First-principles data

When the reaction Ru(dmbd)(CO)2* → Ru(dmbd)(CO)* + CO* on Ru(10-11) (dmbd: 2,3-dimethylbutadiene) is calculated with r²SCAN+rVV10//rev-vdW-DF2 (remark: this method puts whole depositions too far uphill), the energy of reaction with all species adsorbed separately is -0.49 eV.

We ran rev-vdW-DF2 on the decomposition of surface-bound PH2 to surface-bound PH and hydrogen adatom on Mo(110) (remark: not checked against measurements) and found that its energy of reaction with all species adsorbed separately is -1.03 eV.